Calculated properties

Formula, Symmetry, Method, Result
ScRhPtSn, "I-4m2, #119", r2SCAN, elastic constant C11 222 GPa; elastic constant C12 137 GPa; elastic constant C13 139 GPa; elastic constant C33 248 GPa; elastic constant C44 70.1 GPa; elastic constant C66 114 GPa
C9H14AgN3O5, "P-1, #2", r2SCAN+rVV10, elastic constant C45 -0.5 GPa; elastic constant C46 -0.5 GPa; elastic constant C56 -0.6 GPa
YPdAu2, "Pmmn, #59", r2SCAN, elastic constant C11 184 GPa; elastic constant C12 85.5 GPa; elastic constant C13 89.2 GPa; elastic constant C22 225 GPa; elastic constant C23 92.2 GPa; elastic constant C33 195 GPa
Ti3Si, "P42/n, #86", r2SCAN, elastic constant C16 -3.5 GPa